## amorphous HfO2 surface model with OH at 6.7 nm⁻² and a bound Mo(CO)5 species produced from Mo(CO)6 with loss of CO, reaction Mo(CO)5* + H2 → Mo(CO)4(H2)* + CO, 1.19 nm² surface unit cell
ωB97M-V//r2SCAN+rVV10 results
remark: not checked against measurements; one patch of a glass that a learned potential made
ΔE$_{rxn}$ (separated reactants → adsorbed products): 0.40 eV
overall reaction energy, separated reactants to separated products: 0.78 eV
energy cost of desorbing the volatile by-product: 0.39 eV